Calculated properties

r²SCAN-D4//ωB97X-D3(BJ) run on gas-phase reaction SiCl2(CH3)2 + HCl → SiCl3CH3 + CH4 finished: ΔH of reaction at 298 K = -88.8 kJ mol⁻¹
ωB97M-V//ωB97X-D3(BJ) run on gas-phase protolysis Pt(CH3)3Cp + HBr → Pt(CH3)2CpBr + CH4 (remark: this method missed its lab check on transition metals' reaction enthalpies) finished: ΔH of reaction at 298 K = -94.7 kJ mol⁻¹, ΔGr at 1 bar and 100 °C = -87.2 kJ mol⁻¹, ΔGr at 1 bar and 200 °C = -85.3 kJ mol⁻¹, ΔGr at 1 bar and 300 °C = -83.3 kJ mol⁻¹, ΔGr at 1 bar and 400 °C = -81.2 kJ mol⁻¹
r²SCAN-D4//ωB97X-D3(BJ) run on gas-phase oxidative addition of SiH4 to RhH(PF3)3 to form RhH2(SiH3)(PF3)3 (remark: the same calculation in ωB97M-V missed its lab check on transition metals' reaction enthalpies) finished: ΔH of reaction at 298 K = -98.5 kJ mol⁻¹
PBE0-D3(BJ)//ωB97X-D3(BJ) run on gas-phase protolysis Mo(CH2CHCH2)Cp(CO)2 + HBr → MoCpBr(CO)2 + CH3CHCH2 (remark: the same calculation in ωB97M-V missed its lab check on transition metals' reaction enthalpies) finished: ΔH of reaction at 298 K = 10.8 kJ mol⁻¹
CCSD(T)//ωB97X-D3(BJ) run on gas-phase oxidative addition Ir(MeCp) + HBr → IrH(MeCp)Br (remark: the same calculation in ωB97M-V missed its lab check on transition metals' reaction enthalpies; strong spin-orbit coupling is left out) finished: ΔH of reaction at 298 K = -383.6 kJ mol⁻¹
PW6B95-D3(BJ)//ωB97X-D3(BJ) run on the gas-phase insertion CuI + SiCl2 → Cu(SiCl2I) (remark: the same calculation in ωB97M-V missed its lab check on transition metals' reaction enthalpies) finished: ΔH of reaction at 298 K = -125.0 kJ mol⁻¹
PW6B95-D3(BJ)//ωB97X-D3(BJ) run on the gas-phase ligand exchange Ga(CH3)3 + BBr3 → Ga(CH3)2Br + BBr2CH3 (remark: not checked against measurements) finished: ΔH of reaction at 298 K = -113.0 kJ mol⁻¹
r²SCAN-D4//ωB97X-D3(BJ) run on reaction SiBr4(g) + SiHCl3(g) → SiBr3SiCl3(g) + HBr(g) (remark: not checked against measurements) finished: ΔH of reaction at 298 K = 73.6 kJ mol⁻¹